{"formula": "the reaction SiC* → C* + Si* on Al/Rh-terminated RhAl(110)", "xc": "rev-vdW-DF2", "remark": "this method missed its lab check; the saddle has no imaginary mode on a rigid slab", "activation energy (Ea) relative to the adsorbed reactant state [eV]": 0.76}
{"formula": "the reaction SiHCH2CHCH2* → SiCH2CHCH2* + H* on Si-terminated NiSi2(111)", "xc": "RPBE//rev-vdW-DF2", "activation energy (Ea) relative to the adsorbed reactant state [eV]": 0.75}
{"formula": "CH2C(O)N(a) → CH2(a) + NCO(a) on the copper (111) surface", "xc": "rev-vdW-DF2", "remark": "this method missed its lab check", "activation energy (Ea) relative to the adsorbed reactant state [eV]": 0.78}
{"formula": "conversion of the ring species cyclo[CH2CH2CH2CHCH]* to cyclo[CH2CH2CHCHCH]* with release of H* onto Ni(111)", "xc": "RPBE//rev-vdW-DF2", "remark": "the reactant is unbound in this method, so this means little", "activation energy (Ea) relative to the adsorbed reactant state [eV]": 0.54}
{"formula": "HCHO(a) → HCO(a) + H(a) on NiSi(111)-Ni/Si", "xc": "r²SCAN+rVV10//rev-vdW-DF2", "remark": "the same calculation in rev-vdW-DF2 missed its lab check", "activation energy (Ea) relative to the adsorbed reactant state [eV]": 0.90, "ETS relative to the gas-phase reactant [eV]": -1.63}
{"formula": "CH3C(O)O(ads) → CH2C(O)O(ads) + H(ads) on the Rh(111) surface", "xc": "optB88-vdW//rev-vdW-DF2", "remark": "the same calculation in rev-vdW-DF2 missed its lab check", "activation energy (Ea) relative to the adsorbed reactant state [eV]": 1.15}
{"formula": "loss of hydrogen from SiH3N(C(CH3)(NCH3))(CH3)* to form SiH2N(C(CH3)(NCH3))(CH3)* and H* on the Si-terminated (111) facet of CoSi2", "xc": "r²SCAN+rVV10//rev-vdW-DF2", "remark": "the same calculation in rev-vdW-DF2 missed its lab check; the saddle is mainly another motion than the bond's breaking", "activation energy (Ea) relative to the adsorbed reactant state [eV]": 0.42, "ETS relative to the gas-phase reactant [eV]": -0.83}
{"formula": "the reaction CH3CCH* → CH3CC* + H* on Ru(0001)", "xc": "RPBE//rev-vdW-DF2", "activation energy (Ea) relative to the adsorbed reactant state [eV]": 0.66, "ETS relative to the gas-phase reactant [eV]": -1.45}